Computed values

monoclinic HfO2(001) hydroxylated to 7.6 bridged OH groups/nm², C atom (bonded to O, and to Hf of the surface) of intact adsorbed CO, surface coverage 0.95 nm⁻²
functional: r²SCAN+rVV10
d(C–O): 1.12 angstrom
r(C_ads–Hf_surf): 2.52 angstrom
height h above the top non-H atom of the adsorbate-free slab: 1.1 angstrom

Ir(111), with a quarter layer of O in fcc hollows (2×2), C atom (in C3CoNO4; bonded to O and Co, and to Ir of the surface) of reacted Co(CO)3(NO) (split into C2CoNO3 (on Ir) and CO (on Ir and O)), coverage 0.98 per nm²
functional: r²SCAN+rVV10
remark: other products may be lower
d(C–O): 1.17 angstrom
d(C–Co): 1.98 angstrom
r(C_ads–Ir_surf): 1.96 angstrom
height h above the top non-H atom of the adsorbate-free slab: 0.9 angstrom

bare AlN(10-10), C atom (bonded to O and Co) of intact adsorbed CoCp(CO)2, coverage 1.08 per nm²
functional: r²SCAN+rVV10
d(C–O): 1.19 angstrom
d(C–Co): 1.66 angstrom
height h above the top non-H atom of the adsorbate-free slab: 2.0 angstrom

(101) surface of α-cristobalite SiO2 with a single-silanol density of 4.9 nm⁻², C atom (in a molecule with no bond to the surface; bonded to O and Co; one of 6 alike) of intact adsorbed dicobalt hexacarbonyl tert-butylacetylene, surface coverage 0.61 nm⁻²
functional: r²SCAN+rVV10
d(C–O): 1.14 angstrom
d(C–Co): 1.79 angstrom
height h above the top non-H atom of the adsorbate-free slab: 1.9 angstrom

pristine tungsten (110) substrate, C atom (bonded to O and Ru, and to 2 W of the surface) of intact adsorbed RuCpEt(CO)2, surface coverage 0.88 nm⁻²
functional: r²SCAN+rVV10
d(C–O): 1.28 angstrom
d(C–Ru): 2.13 angstrom
shortest C–W_surf bond distance: 2.06 angstrom
maximum C–W bond distance to the substrate: 2.22 angstrom
height h above the top non-H atom of the adsorbate-free slab: 1.7 angstrom

(2×2) phase of fcc-site O on Pt(111) at 1/4 ML coverage, C atom (in CO; bonded to O, and to Pt of the surface) of the adsorbed product of the step Ru(dmbd)(CO)3 → Ru(dmbd)(CO)2* + CO* (dmbd = 2,3-dimethylbutadiene), surface coverage 0.94 nm⁻²
functional: r²SCAN+rVV10
remark: the program warned about the relaxation's electronic state; the product may have lower forms
d(C–O): 1.14 angstrom
r(C_ads–Pt_surf): 1.84 angstrom
height h above the top non-H atom of the adsorbate-free slab: 0.8 angstrom

bare α-Al2O3(0001), C atom (bonded to O and S, and to O of the surface) of intact adsorbed COS, coverage 0.73 per nm²
functional: r²SCAN+rVV10
d(C–O): 1.24 angstrom
d(C–S): 1.72 angstrom
r(C_ads–O_surf): 1.37 angstrom
height h above the top non-H atom of the adsorbate-free slab: 1.5 angstrom

pristine nickel (111) substrate, C atom (in C5MoO5; bonded to O and Mo, and to 3 Ni of the surface; one of 3 alike) of reacted Mo(CO)6 (split into C5MoO5 (on Ni) and CO (on Ni)), surface coverage 1.20 nm⁻²
functional: r²SCAN+rVV10
remark: other products may be lower
d(C–O): 1.22 angstrom
d(C–Mo): 2.24 angstrom
shortest C–Ni_surf bond distance: 1.92 angstrom
maximum C–Ni bond distance to the substrate: 2.24 angstrom
height h above the top non-H atom of the adsorbate-free slab: 1.6 angstrom